We ran rev-vdW-DF2 on HNEtMe adsorbed on bare Rh(111) (molecular adsorbate, areal density 1.01 nm⁻²) (remark: the same calculation in r2SCAN+rVV10 missed its lab check) and found that its E_ad (negative values indicate attraction to the surface) is -1.43 eV. When YPtP in P-6m2 (r2SCAN structure) is calculated with DFT (r2SCAN), the ρ₀λ product along a (constant mean free path approximation) is 18.7 ×10⁻¹⁶ Ω m², the ρ₀λ product along c (constant mean free path approximation) is 16.2 ×10⁻¹⁶ Ω m² and the constant-mean-free-path ρλ (harmonic mean over the three principal axes) is 17.8 ×10⁻¹⁶ Ω m². We ran ωB97M-V//ωB97X-D3(BJ) on gaseous Hf(OMe)4(OH2) (name: aquatetramethoxohafnium) and found that its O 2p weight in the hole orbital created by vertical ionization is 79 %, its H 1s weight in the hole orbital created by vertical ionization is 14 %, its C 2p weight in the hole orbital created by vertical ionization is 6 % and its r.m.s. radius of the orbital that loses an electron on vertical ionisation is 2.5 Å. When an O atom (bonded to 4 In at 2.05 to 2.29 Å) in In2O3 (amorphous) (quenched sample no. 3, free of defects) is calculated with r2SCAN with semicore states (remark: such values missed their lab check; a learned potential made the glass), the C_Q(¹⁷O) is -1.88 MHz. When the second intermediate in the aqueous cleavage of the Hf-N bond of Hf(OH)3-NH2 (a cluster model of the oxidised surface of a nitride of Hf) by H2O2 (keeping its O-O bond) (3 further explicit waters, etchant at 1 mol/L, a path on which the metal first binds the new group; at this point: with the bond whole and a new group other than water on the metal) is calculated with B3LYP-D4/C-PCM, the r(Hf–N_leaving) is 2.401 Å. When the neutral complex [Ge(C3H3O4)(OH)3(H2O)] in water (trigonal bipyramidal, singlet, ligand bound by 1 carboxyl O, protonated at carboxyl O; ligand, in any protonation state: malonate) is calculated with B3LYP-D4/C-PCM with 12 explicit outer waters, the Ge–O(ligand carboxyl) bond distance (mean) is 1.961 Å, the mean Ge–OH bond distance is 1.793 Å, the ⟨r(Ge–OH2)⟩ is 1.951 Å, the number of solute–outer water hydrogen bonds with the solute as donor is 3 and the no. of H-bonds accepted from outer H₂O is 6. We ran harmonic transition-state theory on optB88-vdW//rev-vdW-DF2 on the reaction Ni(dmap)2* + O* → Ni(CH3N(CH2)CH2CH(CH3)O)(dmap)* + OH* on Ni(111) (dmap: 1-dimethylamino-2-propoxide) (remark: the same calculation in rev-vdW-DF2 missed its lab check on barriers) and found that its log10 of the forward rate coefficient in s⁻¹ per surface site at 200 °C, for unit coverages of the reactants is -1.2, its log10 of the forward rate coefficient in s⁻¹ per surface site at 300 °C, for unit coverages of the reactants is 1.3, its log10 of the forward rate coefficient in s⁻¹ per surface site at 400 °C, for unit coverages of the reactants is 3.0 and its log10 of the backward rate constant in site⁻¹ s⁻¹ at 300 °C and unit coverages is 0.6. We ran hybrid DFT (HSE06) on oxygen-vacancy–nitrogen complex near the interface of an amorphous Al2O3 film on amorphous InGa3Zn2O8 (at a depth of 5.2 Å in amorphous Al2O3 from interface 1) (remark: one site in one model; a lower structure may be missing; not checked against measurements) and found that its ΔE_pass relative to N2 molecules, E_F at mid-gap of a-InGa3Zn2O8 (negative = exothermic) is 2.45 eV and its reaction energy for passivating the defect with NH3 and liberating 3/2 H2, Fermi level at the middle of the amorphous InGa3Zn2O8 band gap (exothermic negative) is 3.57 eV. We ran B2GP-PLYP-D3(BJ)//ωB97X-D3(BJ) on the gas-phase dissociation CCl2Br2 → CClBr2 + Cl (remark: not checked against measurements) and found that its bond dissociation energy (BDE) at 0 K is 2.83 eV. We ran rev-vdW-DF2 on the decomposition of chemisorbed or physisorbed CH3CN to surface-bound CH2CN and H on Ni/Si-terminated NiSi(111) and found that its r(C···H) of the scissile bond in the transition structure is 1.59 Å, its magnitude of the imaginary frequency at the transition state in the rigid-slab approximation is 1016 cm-1, its Bader charge on the adsorbate in the transition state (net) is -2.10 e and its ZPE correction to E_a,fwd is -0.15 eV. We ran r2SCAN-D4/SMD//B3LYP-D4 with no outer waters and a literature proton hydration energy on [Ga(C2H7NO)(H2O)4]³⁺(aq) ⇌ [Ga(C2H7NO)(OH)(H2O)3]²⁺(aq) + H⁺(aq) (ligand, in any protonation state: ethanolamine) (remark: the same calculation in ωB97M-V/SMD missed its lab check; the method's mean absolute error on like measurements is 4.0 log units) and found that its pKa (25 °C) is -2.8. When wurtzite Ga0.75Sc0.25N with compensating vacancies on 2.08% of the cation sites and compensating vacancies on 2.08% of the N sites (stress-free, one quasi-random Ga35Sc12N47 cell) is calculated with r2SCAN+rVV10, the average Bader charge of Ga is 1.64 e, the average Bader charge of Sc is 1.89 e and the average Bader charge of N is -1.70 e. We ran r2SCAN+rVV10 on HfO2 with the monoclinic P21/c structure and dual cation substitution by Sc (3.12%) and Nb (3.12%) (cell and ions relaxed to zero stress, single Hf30ScNbO64 SQS cell) and found that its average transverse effective charge Z*_T of Sc is 3.98 e, its average transverse effective charge Z*_T of Hf is 5.15 e, its average transverse effective charge Z*_T of Nb is 6.11 e and its average transverse effective charge Z*_T of O is -2.57 e. We ran r2SCAN-D4//ωB97X-D3(BJ) on the dipolar dissociation (DD) channel e⁻ + HCN → [CN]⁻ + H⁺ + e⁻ (gas phase) (parent molecule: hydrogen cyanide) (remark: not checked against measurements) and found that its 0 K thermochemical threshold energy is 15.13 eV. When the initial uptake of Mo(CO)6 with no inhibitor on a-MoO3 (4.1 OH/nm², model of Mo native oxide) vs. a-SiO2 (4.1 OH/nm²) (10 Pa precursor partial pressure) is calculated with transition-state theory on r2SCAN+rVV10 (no better than guessing on published processes) (remark: this method missed its lab check on sticking probabilities; first steps on ideal surfaces, not a film's selectivity; one patch of a glass that a learned potential made; the slab has a lower form; this approach missed its lab check on selectivity; uptake on oxidised Mo is rough), the log₁₀(r(oxidised Mo)/r(SiO2)), T = 150 °C is -3.2, the log₁₀(r(oxidised Mo)/r(SiO2)), T = 250 °C is -2.6 and the log₁₀(r(oxidised Mo)/r(SiO2)), T = 350 °C is -2.1. When SiH2F adsorbed on the Si/Ti-terminated Ti5Si3(0001) surface is calculated with rev-vdW-DF2 (remark: this method missed its lab check; the program warned about an electronic state), the E_form (ref. HF(g), SiH4(g), H2(g)) is -3.25 eV.